crystal; space group; system; method; electron work function [eV]
(010) Ti3VC2N2 surface; Cm, monoclinic; t_film = 7.4 Å; HSE06; 3.54
PtNi2; C2/m; (100) surface, 15.4 Å film; r²SCAN+rVV10; 4.65
(001) SrIrIn2 surface; Cmcm, orthorhombic; t_film = 12.1 Å; HSE06; 3.67
(10-10) Y2ZrIr3 surface; P6_3/mmc, hexagonal; t_film = 4.9 Å; PBEsol; 3.41